| Crystal | System | Method | Remark | Energy separation from the monolayer WS₂ VBM up to the (+2/0) transition level [eV] |
|---|---|---|---|---|
| S on O's site near the interface of amorphous HfO2 on monolayer WS2 | 6.0 Å into the amorphous HfO2 from interface 1, at a site bonded to 3 Hf | HISS | one site in one model; the same calculation in HSE06 missed its lab check | 0.70 |